Computed values

* low quartz (silica), O_i–Sn_Si center, energetically preferred configuration in each charge state: r2SCAN (remark: one charge would lose its carrier to a band; not checked against measurements) ε(2+/+) − E_v -0.17 eV, pressure coefficient of the energy separation from the VBM up to the (+2/+1) level 49 meV/GPa, linear pressure coefficient of E_CBM − ε(+2/+1) 44 meV/GPa
* alpha-alumina (#167), point defect S_O, defect charge +4, off-center S resembling an interstitial next to a vacancy, scattering by free carriers excluded, 1e20 defects per cm³, mean over crystal directions: HSE06 (partly with r2SCAN force constants) + T-matrix and Boltzmann transport (remark: the same calculation in r2SCAN missed its lab check on dopants that give free carriers; the defect's scattering is probably a little low) loss of lattice thermal conductivity (LTC) at 300 K 38 %, defect-induced thermal resistivity at 300 K 16 m K/kW
* cubic trinickel silicide (#221), point defect P_i, P at its preferred site, with 6 Ni and 2 Si in its coordination shell: r2SCAN energy quantum of the softest of the three localised phosphorus vibrations with the host held fixed 42 meV, P LVM energy (middle of 3 modes, fixed host) 49 meV, highest P vibrational frequency ħω in the rigid-lattice approximation 63 meV
* aqueous oxidation of the Si-Si bond of SiH2-SiH2 in the ring SiH2(SiH2)5 (a cluster model of amorphous silicon) by H2O2, microsolvated by 3 additional H2O, c(etchant) = 1 mol/L, oxidation in multiple steps: ωB97M-V/C-PCM//B3LYP-D4 (remark: this method missed its lab check) relative Gibbs energy of the pre-reactive complex (25 °C, separated reactants as zero) 37.8 kJ mol⁻¹, ΔG(INT) vs. separated reactants (adduct, 25 °C) 116.8 kJ mol⁻¹, second transition-state free energy at 25 °C for silicon–oxygen bond formation with hydrogen transfer and cleavage of the Si–Si and O–O bonds, referenced to infinitely separated reactants 140.1 kJ mol⁻¹, product-complex free energy at 25 °C, referenced to the free reactants -452.5 kJ mol⁻¹
* low-density a-InGaZnO4 model with ρ = 5.24 g·cm⁻³, Ga atom (neighbours O at 1.84, 1.84 and 1.89 Å; nearest metal Zn at 2.83 Å; 1.85 Å from the defect) with the most spin in its sphere at an O vacancy holding one H (charge 0; as H on metal; the missing O was bonded to 2 In, 1 Ga and 1 Zn; nearest metals Zn at 1.7 Å, Ga at 1.9 Å, In at 2.3 Å, In at 2.6 Å and In at 3.9 Å): HSE06 on r2SCAN geometries (remark: a learned potential made the glass; this form is never the stable one in HSE06) s-orbital spin population in the atom's PAW sphere 0.087 electrons, p-orbital spin population in the atom's PAW sphere 0.095 electrons, d-orbital spin population in the atom's PAW sphere 0.010 electrons
* 4H-SiC (P63mc), interstitial Cl, 4H polytype, charge +1, no free-carrier scattering, 1e20 defects/cm³: PBEsol (partly with r2SCAN force constants) + T-matrix and Boltzmann transport (remark: the same calculation in r2SCAN missed its lab check on dopants that give free carriers; the defect's scattering is probably a little low) average inverse phonon lifetime due to defects at 2 THz 0.23 ns⁻¹, average inverse phonon lifetime due to defects at 3 THz 1.8 ns⁻¹, average inverse phonon lifetime due to defects at 4 THz 32 ns⁻¹, average inverse phonon lifetime due to defects at 6 THz 100 ns⁻¹, average inverse phonon lifetime due to defects at 8 THz 110 ns⁻¹, average inverse phonon lifetime due to defects at 12 THz 84 ns⁻¹
* Ni2Al3 (P-3m1), added Si atom, having taken the site of one Al, which it pushed off: RPBE (remark: not checked against measurements) relative formation energy of Si (most stable site = 0) under extreme Ni-rich conditions, at which a native defect forms at no energy cost 1.00 eV, relative formation energy of Si (most stable site = 0) under extreme Al-rich conditions, at which a native defect forms at no energy cost 0.47 eV, defect formation energy relative to the lowest-energy Si site, with chemical potentials halfway between their extremes 0.71 eV
* the reaction SiHCl3* → SiCl3* + H* on Si-terminated TaSi2(10-12) precovered with 7.9 CH3 per nm², 1.53 nm² cell: harmonic transition-state theory on r2SCAN+rVV10//rev-vdW-DF2 (remark: the same calculation in rev-vdW-DF2 missed its lab check on clean surfaces' barriers; the surface itself rearranges; the layer has a lower arrangement that the search missed; the barrier may be too low, as DFT didn't follow the whole path; may be too fast, as any rise to the separated fragments isn't counted) log10(k_f/s⁻¹) at 200 °C 1.2, log10(k_f/s⁻¹) at 300 °C 3.3, log10(k_f/s⁻¹) at 400 °C 4.7
* gaseous WCl3(OH), name: trichloro(hydroxo)tungsten: G0W0@ωB97X-D3(BJ)//ωB97X-D3(BJ) (remark: not checked against measurements) binding energy of occupied level 7 counted down from the HOMO, degenerate levels counted once 13.1 eV, binding energy of occupied level 8 counted down from the HOMO, degenerate levels counted once 13.1 eV, binding energy of occupied level 9 counted down from the HOMO, degenerate levels counted once 13.6 eV, binding energy of occupied level 10 counted down from the HOMO, degenerate levels counted once 13.7 eV, binding energy of occupied level 11 counted down from the HOMO, degenerate levels counted once 14.0 eV, binding energy of occupied level 12 counted down from the HOMO, degenerate levels counted once 14.1 eV
* antiparallel two-layer stack with SnSe2 below, MgBr2 above and atomic planes ordered AbC BaC from the bottom up, site letters run upward, cations lowercase and anions uppercase, layers constrained to equal in-plane lattice constants: optB86b-vdW (remark: not checked against measurements) electrostatic potential difference (vacuum above minus vacuum below) 135.2 mV, rigid-layer shear mode frequency 14.2 cm^-1, rigid-layer compressional mode frequency 28.6 cm^-1
* CH2NH–H bond-breaking step CH3NH* → CH2NH* + H* on Al-terminated D023-ZrAl3(110): RPBE//rev-vdW-DF2 (remark: not checked against measurements) reaction energy at infinite separation of the adsorbed species 1.14 eV
* O adatom on Os(0001): PBEsol (remark: the same calculation in r2SCAN+rVV10 missed its lab check on barriers) minimum activation energy for surface diffusion by hopping 0.751 eV
* m-phase Hf0.5Zr0.5O2 (P21/c) with a cerium content of 12.5% of all cations, epitaxially strained to the (001) plane of the polar phase at -2% biaxial strain, in its own lowest-energy orientation, single Hf14Zr14Ce4O64 SQS: HSE06 on r2SCAN+rVV10 geometries (remark: not checked against measurements; the monoclinic phase is strongly distorted) relative energy (polar Pca2_1 film = 0) -32.1 meV per formula unit
* gas-phase reaction of MoF5 with Al(N(CH3)2)3 giving Mo(N(CH3)2)F4 and Al(N(CH3)2)2F by ligand exchange: transition-state theory with Eckart tunneling on ωB97M-V//ωB97X-D3(BJ) (remark: not checked against measurements; in ωB97M-V at 300 °C it's limited by collisions, so only an upper bound; a lower saddle may exist; overstated, as the saddle lies below the reactants; the pair may be trapped as a complex) high-pressure-limit log₁₀(reaction efficiency per collision) at 100 °C 0.0, high-pressure-limit log₁₀(reaction efficiency per collision) at 200 °C 0.0, high-pressure-limit log₁₀(reaction efficiency per collision) at 300 °C 0.0, high-pressure-limit log₁₀(reaction efficiency per collision) at 400 °C 0.0
* amorphous In-Zn oxide (In:Zn = 1:5), In atom (bonded to 5 O at 2.08 to 2.28 Å), defect-free, quenched sample 5: r2SCAN with semicore states (remark: such values missed their lab check, which had only other elements; a learned potential made the glass) ¹¹⁵In NQCC (C_Q) 384 MHz
* a single B adatom on Al(110): transition-state theory on PBEsol with r2SCAN+rVV10's prefactor (remark: the same calculation in r2SCAN+rVV10 missed its lab check on barriers) surface-diffusion hop rate per path, second-lowest-barrier direction, 25 °C 6.3e-06 s⁻¹, surface-diffusion hop rate per path, second-lowest-barrier direction, 100 °C 0.029 s⁻¹, surface-diffusion hop rate per path, second-lowest-barrier direction, 250 °C 450 s⁻¹, surface-diffusion hop rate per path, second-lowest-barrier direction, 400 °C 94000 s⁻¹